Compound	Space group	Case	Method	Remark	Result
gaseous Ge(OH)(iPr-amd)	-	name: (N,N'-diisopropylacetamidinato)(hydroxo)germanium	PBE0-D3(BJ)//ωB97X-D3(BJ)	not checked against measurements; the ion is at best metastable	anion vertical detachment energy (the anion is rearranged) 1.09 eV
ordered Hf0.5Zr0.5O2	Pc	nitrogen at an interstitial site (N_i), spin-polarized, total moment 1 μB at charge state +2 and 0 μB at charge state +1, not the lowest-energy structure but a metastable one at charge state +1	r²SCAN + one-dimensional multiphonon theory with HSE06 coupling	the host also self-traps holes; from an extrapolated curve; such values missed their lab check badly, and real capture can be far faster	direct multiphonon capture cross-section at 300 K (hole capture at charge +1) 8.3e-17 cm²